Calculated properties

| Formula | Symmetry | System | Theory | C-W bond distance at the defect site [Å] | Total spin magnetic moment [μB] |
|---|---|---|---|---|---|
| HfZrO4 | Pc, #7 | substitutional carbon impurity at the oxygen site complexed with a substitutional tungsten impurity at the hafnium site (C_{O}–W_{Hf}), orthorhombic (polar), (001) planes occupied alternately by Hf and Zr, defect charge -1, O site with CN = 3, C1 local symmetry | r2SCAN meta-GGA | 1.799 | 1 |